CF₃CCHC(CF₂)O(a) → CF₂CCHC(CF₂)O(a) + F(a) on the Al-terminated (001) face of θ-CuAl₂ by rev-vdW-DF2 (remark: the barrier may be far too high, as the path may not begin at the reactant's lowest pose) => carbon-fluorine distance in the activated complex (bond being broken) 1.52 Å, modulus of the imaginary harmonic frequency of the transition structure on a rigid slab 92 cm-1, net adsorbate charge at the transition state from Bader analysis -3.14 e, ZPE correction to Ea,fwd 0.03 eV
CF₂O* dissociation to CFO* + F* at the (111) surface of iridium by rev-vdW-DF2 => carbon-fluorine distance in the activated complex (bond being broken) 1.47 Å, modulus of the imaginary harmonic frequency of the transition structure on a rigid slab 51 cm-1, net adsorbate charge at the transition state from Bader analysis -0.67 e, ZPE correction to Ea,fwd -0.02 eV
elementary step CH₃F* → CH₃* + F* on the Ni-terminated (100) surface of δ-Ni₂Si (axes b < a < c) by rev-vdW-DF2 => carbon-fluorine distance in the activated complex (bond being broken) 1.93 Å, modulus of the imaginary harmonic frequency of the transition structure on a rigid slab 522 cm-1, net adsorbate charge at the transition state from Bader analysis -0.32 e, ZPE correction to Ea,fwd -0.11 eV